hydrogen interstitial near the heterointerface of an amorphous Al2O3 film on amorphous InGaZn4O7, z = 4.5 Å into a-Al2O3 (z = 0 at interface 1), nearest bonded atoms 1 O at q = +1 and 2 Al at q = -1 by DFT-HSE06 (remark: one site in one model; a metastable level; this method missed its lab check) -> (0/-1) charge transition level above the VBM of amorphous InGaZn4O7 1.84 eV, trap level (0/-1) below EC of a-InGaZn4O7 0.63 eV, (0/-1) charge transition level above the VBM of amorphous Al2O3 1.95 eV, trap level (0/-1) below EC of a-Al2O3 3.49 eV
N-decorated O vacancy near the interface of amorphous HfO2 on amorphous InGaZn4O7, in the amorphous InGaZn4O7, 1.8 Å away from interface 1 by TASK (remark: one site in one model; a metastable level in HSE06; the glass itself may hold the carrier; includes a wider rearrangement of the stack; its depth differs with its charge; the same calculation in HSE06 missed its lab check) -> (+2/+1) charge transition level above the VBM of amorphous InGaZn4O7 1.37 eV, (+1/0) charge transition level above the VBM of amorphous InGaZn4O7 0.78 eV